Ca6SnSiNF [F-43m, No. 216] / vdW-DF3-opt1 / formation energy from the elements: -1.34 eV atom⁻¹
La8Cu2Ag [C2/m, No. 12] / PET-MAD-S 1.6 (machine-learned potential) / formation energy from the elements: -0.07 eV atom⁻¹
La6P2SbAs3 [Cm, No. 8] / PET-OMat-S (machine-learned potential) / formation energy from the elements: -1.51 eV atom⁻¹
CrPt5 [P4/mmm] / DFT (r2SCAN) (remark: doubtful) / formation energy from the elements: -0.14 eV atom⁻¹
SrPtP6 [C2/m, No. 12] / vdW-DF / formation energy from the elements: -0.50 eV atom⁻¹
GdTaO4 [I41/a, No. 88] / hybrid DFT (HSE06) (remark: doubtful: it includes the strain energy of another functional's geometry) / formation energy from the elements: -3.32 eV atom⁻¹
YZrGe [P4/nmm, No. 129] / r2SCAN+SOC (remark: doubtful: it includes the strain energy of another functional's geometry) / formation energy from the elements: -0.83 eV atom⁻¹
BaBF5 [Pmn21, No. 31] / WC / formation energy from the elements: -3.50 eV atom⁻¹
Eu2CuAu3Sn4 [C222] / DFT (r2SCAN) (remark: doubtful: it includes the strain energy of another functional's geometry) / formation energy from the elements: -0.50 eV atom⁻¹
MnFe2Si3 [Cmmm] / hybrid DFT (HSE06) (remark: doubtful: it includes the strain energy of another functional's geometry) / formation energy from the elements: 0.06 eV atom⁻¹
HfZrAg8 [C2/m] / DFT (PBEsol) / formation energy from the elements: -0.04 eV atom⁻¹
WTiSiC3 [P3m1, No. 156] / hybrid DFT (HSE06) / formation energy from the elements: 0.12 eV atom⁻¹
Ni3GeSi2 [Pmm2, No. 25] / DFT (LDA) (remark: doubtful: it includes the strain energy of another functional's geometry) / formation energy from the elements: -0.43 eV atom⁻¹
ordered Mo1.5W0.5TiC3 [P-3m1, No. 164] / PET-OMAD-S (machine-learned potential) / formation energy from the elements: -0.29 eV atom⁻¹
Ag4Bi [C2/m, No. 12] / PET-MAD-S 1.6 (machine-learned potential) / formation energy from the elements: 0.08 eV atom⁻¹
HfMoSi2C4 [P3m1, No. 156] / hybrid DFT (HSE06) / formation energy from the elements: 0.19 eV atom⁻¹
Fe5GaCd2 [P4/mmm, No. 123] / DFT (PBEsol) / formation energy from the elements: 0.26 eV atom⁻¹
WCo3Si5 [I-4m2, No. 119] / DFT (r2SCAN) / formation energy from the elements: -0.32 eV atom⁻¹
Sc5Pt4Ga [P4/mmm, No. 123] / PET-OMat-S (machine-learned potential) / formation energy from the elements: -1.10 eV atom⁻¹
Fe7AlN2 [P4/mmm, No. 123] / DFT (PBEsol) / formation energy from the elements: -0.25 eV atom⁻¹
Rh4Zn3As [I4/mmm, No. 139] / r2SCAN+SOC / formation energy from the elements: -0.48 eV atom⁻¹
TaC [P63/mmc] / DFT (r2SCAN) / formation energy from the elements: -0.58 eV atom⁻¹; vs experimental value: TaC (phase not stated): formation enthalpy = -144.1 kJ/mol (single crystal, 298.15 K, extrapolated to x = 1 from TaC_x data, oxygen bomb calorimetry)
Ag8Cu [C2/m, No. 12] / SG4 (remark: doubtful: it includes the strain energy of another functional's geometry) / formation energy from the elements: 0.04 eV atom⁻¹
MnFe8Pt3 [P2/m, No. 10] / OFR2 (remark: not the ground state; doubtful: it includes the strain energy of another functional's geometry) / formation energy from the elements: -0.05 eV atom⁻¹